First-principles data

Calculations on the (001) surface of MnAsSe [P21/c] (8.0 Å film) with HISS yield a net moment of 0.89 μB/atom. With LDA (VWN), we obtain for intermetallic HoIn₃ [Pm-3m] a net moment of 0.86 μB/atom. Calculations on intermetallic Co₂PtNi₃ [Amm2] with HSEsol yield a net moment of 1.14 μB/atom. Calculations on VAsTe [Immm] with MS-PBEl yield a net moment of 0.33 μB/atom. Calculations on the scandium iridium oxide Sc₆IrO₁₂ [R-3] with GGA-PBEsol yield a net moment of 0.16 μB/atom. With BLYP, we obtain for the (110) surface of CrRh4 [I4/m] (12.6 Å film) a net moment of 0.27 μB/atom. With GGA-PBEsol, we obtain for the (001) surface of Ti2TaNbO8 [Immm] (10.1 Å film) a net moment of 0.11 μB/atom. Calculations on ordered Ta₀.₅Nb₀.₅Co₂Ga [P4/mmm] with WC yield a net moment of 0.50 μB/atom. With r2SCAN+SOC, we obtain for a Li₃SbNi₂O₆(010) slab [C2/m] (4.5 Å film) a net moment of 0.33 μB/atom. With GGA-PBEsol, we obtain for L12 Fe3Ni [Pm-3m] a net moment of 1.55 μB/atom. With MVS, we obtain for RhNi2Pt2 [C2/m] a net moment of 0.76 μB/atom. Calculations on diiron phosphide [Pnma] with rMS-RPBEl yield a net moment of 0.48 μB/atom. As measured, Fe2P (hexagonal, P-62m) has a saturation moment per atom of 0.98 μB. Calculations on a thin film exposing the (010) face of intermetallic Fe₅Ni (about 15 Å thick ({110} on the underlying cubic axes), with Mn for the outermost Fe) with r²SCAN (remark: doubtful: the result may owe much to the strain of another method's geometry) yield a net moment of 2.48 μB/atom. Calculations on the nickel palladium fluoride NiPdF₁₀ [P-1] with r2SCAN+D3(BJ) yield a net moment of 0.33 μB/atom. Calculations on a (10-10) film of CoNiGe (about 11 Å thick (on the ordered crystal's own axes), with Pt for the outermost Co) with LDA yield a net moment of 0.00 μB/atom. With r²SCAN, we obtain for the (110) surface of Co4NiIn5 [P4/mmm] (4.4 Å film) a net moment of 0.75 μB/atom. Calculations on Fe3PtPd2 [Pmmm] with HSE yield a net moment of 1.81 μB/atom. Calculations on a diiron silicide(11-20) slab [P-3m1] (3.9 Å film) with SOGGA yield a net moment of 1.28 μB/atom. With WC, we obtain for an intermetallic Co₄PdNi(11-20) slab [P-6m2] (7.6 Å film) a net moment of 1.34 μB/atom. Calculations on the (100) face of lanthanum cobalt nickel arsenide LaCoNiAs₂ [I-4m2] (6.1 Å film) with r²SCAN yield a net moment of 0.27 μB/atom. Calculations on a thin film exposing the (100) face of manganese zirconium germanide Mn₂ZrGe₂ (about 8 Å thick (on the ordered crystal's own axes), with Fe for the outermost Mn) with r²SCAN yield a net moment of 0.96 μB/atom. With r²SCAN, we obtain for the (11-20) face of chromium rhodium nitride Cr₂RhN [R3m] (6.7 Å film) a net moment of 1.42 μB/atom. Calculations on the magnesium manganese chloride MgMn₂Cl₆ [C2/m] with LDA (remark: not the ground state) yield a net moment of 1.11 μB/atom. With HSEsol, we obtain for a plutonium oxybromide(100) slab [P4/nmm] (8.1 Å film) a net moment of 1.67 μB/atom.